Computed values

Compound	Space group	System	Method	Remark	Lowest q = 0 optical phonon frequency ν_opt (minus sign if imaginary) [1/cm]
orthorhombic CdZn2S2Se	No. 21	(001) in-plane biaxial strain of +0.5%	Stillinger-Weber (force field)	doubtful: it relaxed to a cell whose proportions differ from the given one's by over 8%	58.57